When an O atom (bonded to 1 In and 3 Zn; 2.68 Å from the defect) at an O vacancy (charge +2; the missing O was bonded to 1 In and 3 Zn; nearest metals Zn at 2.0 Å, In at 2.2 Å, Zn at 2.4 Å, Zn at 2.7 Å and Zn at 3.3 Å) in amorphous InGaZnO4 is calculated with r2SCAN (remark: such values missed their lab check; a learned potential made the glass; includes a lasting rearrangement of the glass), the ¹⁷O NMR quadrupolar coupling parameter C_Q is 2.95 MHz and the quadrupolar asymmetry parameter η_Q is 0.26.